Computed values

HfSSe (space group #156), sheet, 4 layers by PBE+D3(BJ) → calculated energy band gap 0.59 eV